Task: estimate the PET-OMAD-S (machine-learned potential) result for Ta2GeC [No. 71].
Answer: bulk modulus 178 GPa

Q: What does DFT-r2SCAN give for GaAlPSb [No. 25] (+2% (010) biaxial strain, out-of-plane dimension fixed) (remark: without LO-TO splitting)?
A: The highest zone-center phonon frequency is 378 cm-1.